- tetragonal ordered RhIn0.25Al0.75 (space group P4/mmm), under biaxial strain of -2% in the (001) plane: AM05 density of states within about 0.2 eV of the Fermi energy 0.291 states/eV per atom
- monoclinic CoHf2Si2 (space group C2/m): GGA-PBEsol density of states within about 0.2 eV of the Fermi energy 0.626 states/eV per atom